DFT results

Calculations on the gas-phase reaction GaBr3(OMe2) → GaBr3 + Me2O with a collision-limit estimate on ωB97M(2)//PBE0-D3(BJ) (remark: not checked against measurements) yield an upper-bound log10 k(p→∞) at 200 °C, with k in s⁻¹ of 7.2, an upper-bound log10 k(p→∞) at 300 °C, with k in s⁻¹ of 9.1 and an upper-bound log10 k(p→∞) at 400 °C, with k in s⁻¹ of 10.4.
With LC-ωPBE-D3(BJ)/SMD//B3LYP-D4 with no outer waters and a literature proton hydration energy, we obtain for the aqueous equilibrium [Bi(NH3)(H2O)7]³⁺ ⇌ [Bi(NH3)(OH)(H2O)5]²⁺ + H2O + H⁺ (remark: the same calculation in ωB97M-V/SMD missed its lab check; the method's mean absolute error on like measurements is 4.1 log units) a pKa (25 °C) of -0.7.